DFT results

1. Al (Fm3̄m), S at an interstitial site, most favorable position, S 4-fold coordinated by Al: r2SCAN QTAIM atomic charge q(S) -1.99 e, QTAIM atomic basin volume of S 21.5 Å^3
2. InP(110) (clean surface), S atom (bonded to 2 H, and to In of the surface) of intact adsorbed H2S, areal coverage of 0.68 per square nanometer: r²SCAN on r²SCAN+rVV10 geometries Bader charge on S in the ground state -0.12 e, Bader charge on S in the core-hole state, including the charge of the hole -0.17 e, gain in QTAIM electron population of the adsorbate due to the core hole (exaggerates the charge transfer) 0.47
3. 2H-MoS₂ (P6₃/mmc), Cl incorporated on the S sublattice paired with Re incorporated on the Mo sublattice, polytype 2H, measured unit-cell dimensions, charge q = 0: r2SCAN S Bader charge (mean of 3 atoms, 2.5 Å from defect centre) -0.60 e, Mo Bader charge (mean of 2 atoms, 2.5 Å from defect centre) 1.25 e, Mo Bader charge (mean of 2 atoms, 3.4 Å from defect centre) 1.26 e, S Bader charge (mean of 2 atoms, 3.6 Å from defect centre) -0.56 e, S Bader charge (mean of 2 atoms, 4.0 Å from defect centre) -0.60 e, Mo Bader charge (mean of 2 atoms, 4.2 Å from defect centre) 1.25 e
4. Ti₂N (P4₂/mnm), one S atom captured by the Ti monovacancy, S adjacent to 5 Ti and 4 N: r2SCAN QTAIM atomic charge q(S) -1.29 e, QTAIM atomic basin volume of S 18.8 Å^3